First-principles data

When LiCa$_2$AgCl$_6$ (space group R3) (+2% biaxial strain in the (0001) plane) is calculated with DFT (PBEsol), the average electron effective mass is 0.48 m_0.

We ran BEEF-vdW on KLuTe2 (space group P63/mmc) and found that its average electron effective mass is 0.50 m_0.

When C$_6$H$_8$As$_2$ (space group P2$_1$/c) (at 4 GPa) is calculated with HISS+SOC, the average electron effective mass is 0.50 m_0.

We ran DFT (PBEsol) on CsRbLa2O4 (space group P-6m2) (-3% uniaxial strain along [1-100]) and found that its average electron effective mass is 0.62 m_0.

We ran DFT (r2SCAN) on tetragonal CaTaNO2 (space group P4/mmm, tetragonal) and found that its average electron effective mass is 0.40 m_0.

We ran DFT-LDA on Cs$_2$Al$_2$Se$_3$S (space group Pm) and found that its average electron effective mass is 0.31 m_0.

When Y$_3$AsS$_3$ (space group Cm) (on the lattice of In3AsS3) is calculated with DFT-LDA (remark: doubtful), the average electron effective mass is 2.10 m_0.

When Ge$_2$Sn$_2$Se$_3$Te (space group Amm2) is calculated with hybrid DFT (HSE06), the average electron effective mass is 0.23 m_0.

We ran DFT (PBEsol) on Na3BiAs6Se12 (space group P-3) and found that its average electron effective mass is 0.25 m_0.

When MgAl$_2$Se$_2$S$_2$ (space group C2) is calculated with WC, the average electron effective mass is 0.22 m_0.

We ran mTASK on MgAt$_2$ (space group I-42d) and found that its average electron effective mass is 0.36 m_0.

We ran DFT-LDA on Cd$_3$Be$_2$Se$_5$ (space group Imm2) and found that its average electron effective mass is 0.12 m_0.

When C10H10O4S2 (space group P-1) (at 8 GPa) is calculated with SCAN, the average electron effective mass is 1.22 m_0.

We ran DFT-LDA on monoclinic C5H5ClIAs (space group P21/m, no. 11) and found that its average electron effective mass is 1.68 m_0.

When LiHfIrSi (space group F-43m) is calculated with SCAN+rVV10, the average electron effective mass is 0.46 m_0.

When Be$_2$Mg$_3$Se$_2$Te$_3$ (space group R3m) (on the lattice of Be2Cd3Se2Te3) is calculated with DFT (r2SCAN), the average electron effective mass is 0.24 m_0.

We ran MS1 on PdO$_2$F$_2$ (space group P-1) and found that its average electron effective mass is 2.53 m_0.

We ran hybrid DFT (HSE06) on CdAl4SbAs3Se (space group Pm) (+2.25% biaxial strain in the (100) plane) and found that its average electron effective mass is 0.12 m_0.

We ran HSE06+D3(BJ) on C$_{14}$H$_4$S$_{12}$ (space group P-1) and found that its average electron effective mass is 2.55 m_0.

We ran PBEsol+D3(BJ) on InTe (space group C2/m) and found that its average electron effective mass is 0.10 m_0. In the lab, InTe (tetragonal, I4/mcm) shows an electron mass of 0.09 m_e.

We ran vdW-DF-C09 on HfPtS$_4$ (space group P2/m) and found that its average electron effective mass is 0.42 m_0.

We ran hybrid DFT (HSE06) on KYbBr$_3$ (space group Pm-3m) (+1.5% biaxial strain in the (111) plane, other dimensions held) and found that its average electron effective mass is 0.37 m_0.

When MgZnSe$_2$ (space group P3m1) (+4.5% uniaxial strain along [0001]) is calculated with vdW-DF-C09, the average electron effective mass is 0.13 m_0.

We ran DFT (r2SCAN) on Nb$_2$CoIrSi$_2$ (space group P-4m2) (remark: doubtful) and found that its average electron effective mass is 0.23 m_0.